First-principles data

Crystal, System, Method, Remark, d_min(Cl_ads-Zr_surf) [angstrom], d_min(Nb_ads-O_surf) [angstrom], "Shortest O-H···Cl hydrogen bond length, from surface H to acceptor Cl [angstrom]", Largest change in niobium-chlorine bond length on adsorption [angstrom]
"NbCl5/hydroxylated m-ZrO2(-111), bridging OH density 4.5 nm⁻²", "undissociated, 0.75 molecules/nm²", r2SCAN+rVV10, a bond of the surface opens, 2.77, 1.81, 2.17, 0.252